Calculated properties

r2SCAN run on CCd2Na4S2 (P4/mmm, #123) finished: formation energy = -0.17 eV per atom
PBE run on Hf2O9Pb3Zr (Cm, #8) (remark: doubtful: it includes the strain energy of another functional's geometry) finished: formation energy = -2.64 eV per atom
WC run on HgZnS2 (P3m1) (remark: doubtful: it includes the strain energy of another functional's geometry) finished: formation energy = -0.46 eV per atom
r2SCAN+rVV10 run on Sn2SSe (Amm2) finished: formation energy = -0.49 eV per atom
PET-OMAD-S (machine-learned potential) run on ordered Y3Sc0.5Ga0.5N4 (C2/m, #12) finished: formation energy = -1.63 eV per atom
optB88-vdW run on WMoTe4 (P21/m) (remark: doubtful: it includes the strain energy of another functional's geometry) finished: formation energy = -0.04 eV per atom
LDA run on HgPbS2 (R3m, #160) finished: formation energy = -0.26 eV per atom
PET-MAD-S 1.6 (machine-learned potential) run on ordered ZrNCl0.5Br0.5, 2D sheet finished: formation energy = -2.07 eV per atom
LDA run on ordered Sc0.5In0.25Ga0.25N (P2/m, #10) finished: formation energy = -1.23 eV per atom
PBEsol run on ordered AlP0.25As0.5Sb0.25 (R3m, #160) finished: formation energy = -0.34 eV per atom
PBE run on CdB4Ge (Pmmm) finished: formation energy = 0.55 eV per atom
PET-OMat-S (machine-learned potential) run on B2 MgAu (Pm-3m) finished: formation energy = -0.62 eV per atom
PET-MAD-S 1.6 (machine-learned potential) run on Na3SbS4 (I-43m) finished: formation energy = -0.96 eV per atom
MACE-MPA-0 (machine-learned potential) run on Al2CoNi2Ta (Amm2, #38) (remark: doubtful: it relaxed to a cell whose proportions differ from the given one's by over 8%) finished: formation energy = -0.42 eV per atom
SevenNet-l3i5+D3(BJ) (machine-learned potential) run on NaCl-type SSr finished: formation energy = -2.31 eV per atom; vs experiment: formation enthalpy = -468.6 kJ/mol (B1, 298 K)
r2SCAN run on BaHfO6Sc2 (P4/mmm, #123) (remark: doubtful: it includes the strain energy of another functional's geometry) finished: formation energy = -3.16 eV per atom
PBEsol run on InLiO2 (P4/mmm, #123), initial structure: P4/mmm finished: formation energy = -1.44 eV per atom
PBE run on Mn4Ni4P7 (I4/mmm, #139) finished: formation energy = -0.22 eV per atom
LDA run on LaO4Sb (Cmc2_1, #36) finished: formation energy = -2.74 eV per atom
PBEsol run on GeO4Te (Cmmm, #65) finished: formation energy = -1.24 eV per atom
PBEsol run on Au2Ge (P6_3/mmc, #194) finished: formation energy = 0.08 eV per atom
LAK run on CSiSn2 (Cm, #8) (remark: doubtful: it includes the strain energy of another functional's geometry) finished: formation energy = 0.54 eV per atom
PBEsol run on La2ScAlO6 (P4/mmm) finished: formation energy = -3.40 eV per atom
PBE+U run on V3Ag4ZnO8 (C2/m) finished: formation energy = -1.64 eV per atom
BLYP run on InGaAlP3 (P3m1) finished: formation energy = -0.51 eV per atom
LDA run on ordered Ga0.5Al0.5N (Pna2_1, #33) (remark: doubtful: it includes the strain energy of another functional's geometry) finished: formation energy = -1.20 eV per atom
r2SCAN run on Ba2LaO6Ru (R-3, #148) finished: formation energy = -2.71 eV per atom
PET-OMat-S (machine-learned potential) run on NiFe2 (Fm-3m) finished: formation energy = 0.48 eV per atom
PET-MAD-S 1.6 (machine-learned potential) run on In2AuGaP4 (Pmm2) finished: formation energy = -0.17 eV per atom
r2SCAN+D3(BJ) run on Pt2S8SnTa (P2/m, #10) finished: formation energy = -0.62 eV per atom
MACE-MPA-0 (machine-learned potential) run on NSc (P6_3/mmc, #194), initial structure: P-3m1 finished: formation energy = -1.68 eV per atom; vs experiment: NSc (Fm-3m): formation enthalpy = -75 kcal/mol (298 K)
PBEsol run on As2Ga2InSb (I-4m2, #119) finished: formation energy = -0.18 eV per atom